Zr on Si's site in diamond cubic Si [Fd-3m] was studied in G₀W₀@r2SCAN + r2SCAN relaxation energies (remark: not converged with the cell's size; less sure for a partly filled d or f shell; a charge may not be stable; not checked against measurements), where its charge-state transition level (+1/+2) referenced to the VBM equals 0.02 eV.